First-principles data

HfSTe, free-standing 2D crystal, biaxial in-plane strain ε = +1.2% by r²SCAN => strain energy per atom 2.721 meV atom⁻¹, average in-plane stress σ$_{2D}$ (+ tensile, − compressive) 0.978 N/m
InGaAlN3 (P3m1), -1.5% biaxial strain in the (11-20) plane by PET-OMat-S (machine-learned potential) => strain energy per atom 6.533 meV atom⁻¹, mean in-plane stress σ$_{∥}$ (positive = tensile) -6.778 GPa